First-principles data

## V_O with added H near the a-HfO2/a-Al2O3 interface, 1.9 Å deep in a-Al2O3, measured from interface 1
DFT (r2SCAN) results
remark: one site in one model; a metastable level in HSE06; the passivant doesn't stay bonded at the defect; the same calculation in HSE06 missed its lab check
(+3/+2) charge transition level above the VBM of amorphous HfO2: 3.80 eV
(+2/+1) charge transition level above the VBM of amorphous HfO2: 0.43 eV